compound	case	theory	remark	stable charge state q at E$_{F}$ = E$_{V}$ (amorphous InGaZnO$_{4}$) [e]	stable charge state with the Fermi level at the conduction band minimum of a-InGaZnO$_{4}$ [e]
an O vacancy near the interface of amorphous SiO2 on amorphous InGaZnO4 (model 2)	4.4 Å into the amorphous SiO2 from interface 1, at a site bonded to 2 Si	HSE06 hybrid DFT	one site in one model; shallow levels aren't counted; a nearby site is lower; a lower state of another sort isn't counted	2	0.00
oxygen-vacancy–sulfur complex near the interface of an amorphous Al$_{2}$O$_{3}$ film on amorphous InGaZnO$_{4}$	within non-crystalline InGaZnO$_{4}$, 6.4 Å from interface no. 1	HISS	one site in one model; shallow levels aren't counted; its depth differs with its charge	3	0.00